Crystal  Space group  Method  Result
orthorhombic Cs2AgSbTe4  Fddd  r2SCAN+rVV10  density 4.91 g cm⁻³; formation energy ΔEcp relative to the most competing phases 119 meV/atom; cohesive energy per atom 2.71 eV/atom
cubic La3BiTe3  P213  r2SCAN+rVV10  density 7.33 g cm⁻³; formation energy ΔEcp relative to the most competing phases -20 meV/atom; cohesive energy per atom 4.99 eV/atom
monoclinic MgInF5  C2/c  DFT-r2SCAN  density 4.25 g cm⁻³; formation energy ΔEcp relative to the most competing phases 21 meV/atom; cohesive energy per atom 4.44 eV/atom
rhombohedral Mg6Zn7GaTe7Se7  R3  HSEsol  density 4.64 g cm⁻³; formation energy ΔEcp relative to the most competing phases 72 meV/atom
cubic Sr2P7I  P213  DFT-r2SCAN  density 3.41 g cm⁻³; formation energy ΔEcp relative to the most competing phases -26 meV/atom; cohesive energy per atom 3.66 eV/atom
orthorhombic CaNiGa2  Cmcm  DFT-r2SCAN  density 5.50 g cm⁻³; formation energy ΔEcp relative to the most competing phases 5 meV/atom; cohesive energy per atom 3.63 eV/atom; electronic DOS g(EF) 0.45 per eV per atom
tetragonal Ra3GaN3  P4/mmm  DFT-r2SCAN  density 7.35 g cm⁻³; formation energy ΔEcp relative to the most competing phases 92 meV/atom; cohesive energy per atom 3.52 eV/atom
hexagonal NaTi5O4  P63/mmc  r2SCAN+rVV10  density 4.77 g cm⁻³; cohesive energy per atom 6.01 eV/atom; electronic DOS g(EF) 0.179 per eV per atom
Hg4Zr11N10  P-3m1  DFT-r2SCAN  density 8.96 g cm⁻³; formation energy ΔEcp relative to the most competing phases 23 meV/atom; cohesive energy per atom 6.06 eV/atom; electronic DOS g(EF) 0.34 per eV per atom
monoclinic Rb15In7Ir8O30  C2/m  DFT-r2SCAN  density 7.78 g cm⁻³; formation energy ΔEcp relative to the most competing phases 84 meV/atom; cohesive energy per atom 4.17 eV/atom
tetragonal La5Tl3  I4/mcm  DFT-r2SCAN  density 8.15 g cm⁻³; formation energy ΔEcp relative to the most competing phases -30 meV/atom; cohesive energy per atom 3.72 eV/atom; electronic DOS g(EF) 0.72 per eV per atom
Li2CaO2  P-3m1  DFT-r2SCAN  density 2.74 g cm⁻³; formation energy ΔEcp relative to the most competing phases 24 meV/atom; cohesive energy per atom 4.63 eV/atom